At the DFT-LDA level, AlCa2Sr (P4mm, No. 99) shows a formation energy per atom of -0.09 eV/atom.
According to DFT (PBEsol), F6LuRh (R-3, No. 148) has a formation energy per atom of -2.73 eV/atom.
According to DFT (PBEsol), Hg2MgSeTe3Zn (Pmm2, No. 25) has a formation energy per atom of -0.38 eV/atom.
At the r2SCAN meta-GGA level, C4MgN4PbS4 (I-4, No. 82) shows a formation energy per atom of -0.16 eV/atom.
According to DFT (PBEsol), AlAs2Ga4P3 (R3m, No. 160) has a formation energy per atom of -0.39 eV/atom.
According to PET-OMAD-S (machine-learned potential), Ag2CdSSiTe3 (Cm, No. 8) has a formation energy per atom of -0.18 eV/atom.
At the r2SCAN meta-GGA level, Ag2HfI6 (R-3) (remark: doubtful: it includes the strain energy of another functional's geometry) shows a formation energy per atom of -0.86 eV/atom.
According to MS-B86bl, Ag5Sn (C2, No. 5) (remark: doubtful: it includes the strain energy of another functional's geometry) has a formation energy per atom of -0.04 eV/atom.
According to DFT (PBEsol), Cd3N4W (I-42m, No. 121) has a formation energy per atom of -0.01 eV/atom.
According to DFT (PBEsol), AlTa (I41/amd, No. 141) has a formation energy per atom of -0.17 eV/atom. Experiment gives AlTa (phase not stated) a formation enthalpy of -19.2 kcal/mol, or -0.416 eV/atom (298 K).
According to AM05, CoLa2Sn (R3m, No. 160) (remark: doubtful: it includes the strain energy of another functional's geometry) has a formation energy per atom of -0.30 eV/atom.
According to HSE06 hybrid DFT, BaBrS (Immm, No. 71) has a formation energy per atom of -2.04 eV/atom.
At the DFT (PBEsol) level, Ru4V3Zr (P4/mmm, No. 123) shows a formation energy per atom of -0.25 eV/atom.
According to DFT (PBEsol), AlCu3In2O6 (C2/m, No. 12) has a formation energy per atom of -1.45 eV/atom.
According to rev-vdW-DF2, Au2In3Sb (R3m, No. 160) (remark: doubtful: it includes the strain energy of another functional's geometry) has a formation energy per atom of -0.13 eV/atom.
According to SCAN+rVV10, AuNTi3 (P63/mmc, No. 194) has a formation energy per atom of -1.21 eV/atom.